Calculations on WSO2 (space group Cmmm) with r2SCAN+SOC (remark: doubtful: the cell and its end members may not have kept one structure) yield an energy of mixing from WO3 and WS3 in the P6/mmm structure of 259.5 meV/atom.